r²SCAN predicts that lithium at an interstitial site (Li_i) in rhombohedral lead zirconate titanate 50/50 (space group #160) has a shortest Li–O bond length, q = +1 of 1.97 angstrom.